Calculated properties

Calculations on Cd substituting for Al (12-fold site) in IrCuAl2 (space group Cmme) (1 in 24) with DFT (PBEsol) (remark: doubtful) yield a substitution energy E_sub of 1.5 eV.
With r2SCAN+SOC, we obtain for Ti substituting for Ta in Ta2Co (space group I4/mcm) (1 in 16) a substitution energy E_sub of 0.1 eV.
Calculations on a substitutional gallium impurity at the germanium site (Ga_{Ge}) in Na2CdGeSe4 (space group I-4) (1 of 4 replaced) with r2SCAN+D3(BJ) (remark: doubtful: it includes the strain energy of another functional's geometry) yield a substitution energy E_sub of 0.3 eV.
With MS-PBEl, we obtain for a substitutional chromium impurity at the iron site (Cr_{Fe}) in FeCuGe4 (space group Fmmm) (1 of 4 replaced) (remark: doubtful: it includes the strain energy of another functional's geometry) a substitution energy E_sub of 0.8 eV.
Calculations on Sn substituting for Tl in KTlSe3 (space group Cmc21) (1 in 8) with r2SCAN meta-GGA (remark: doubtful) yield a substitution energy E_sub of 0.8 eV.
With SevenNet-0 (machine-learned potential), we obtain for a substitutional platinum impurity at the nickel site (Pt_{Ni}) in TiNiAl5 (space group P4/mmm) (1 of 4 replaced) a substitution energy E_sub of -0.8 eV.
With r2SCAN meta-GGA, we obtain for a substitutional germanium impurity at the manganese site (Ge_{Mn}) in B2 NiMn (space group Pm-3m) (1 of 16 replaced) a substitution energy E_sub of 0.3 eV.
Calculations on a substitutional chromium impurity at the boron site (Cr_{B}) in Mg3BN3 (space group P63/mmc) (1 of 8 replaced) with r2SCAN meta-GGA (remark: doubtful) yield a substitution energy E_sub of 4.0 eV.
Calculations on Bi substituting for Hf in HfCl2Br2 (space group P2/c) (1 in 6) with PET-OMat-S+D3(BJ) (machine-learned potential) yield a substitution energy E_sub of 4.7 eV.
With DFT (PBEsol), we obtain for Ag substituting for Cd (next to 4 S) in Mg2Cd3S4Te (space group I-4m2) (1 in 15) (remark: doubtful) a substitution energy E_sub of 1.8 eV.
With r2SCAN meta-GGA, we obtain for Co substituting for Cu in NbWMoCu (space group F-43m) (1 in 8) a substitution energy E_sub of -0.6 eV.
With PET-OMat-S (machine-learned potential), we obtain for a substitutional palladium impurity at the lead site (Pd_{Pb}) in PbO2 (space group Pnma) (1 of 8 replaced) a substitution energy E_sub of 1.7 eV.
With r2SCAN+D3(BJ), we obtain for Cd substituting for Sc (site 2 of 2) in ScInGaN3 (space group P3m1) (1 in 6) (remark: doubtful: it includes the strain energy of another functional's geometry) a substitution energy E_sub of 6.1 eV.
Calculations on a substitutional zinc impurity at the antimony site (Zn_{Sb}) in a sheet of SbBO3 (1 of 6 replaced) with SevenNet-l3i5 (machine-learned potential) yield a substitution energy E_sub of 1.4 eV.
With HSE06 hybrid DFT, we obtain for a substitutional hafnium impurity at the titanium site (Hf_{Ti}) (site 1 of 3) in Ti5RuFe4 (space group P4/mmm) (1 of 20 replaced) a substitution energy E_sub of 0.5 eV.
With r2SCAN+D3(BJ)-ATM, we obtain for S substituting for N in H6AsNO4 (space group I-42d) (1 in 4) (remark: doubtful: the cell's symmetry or starting geometry may have kept it from a lower structure) a substitution energy E_sub of 4.2 eV.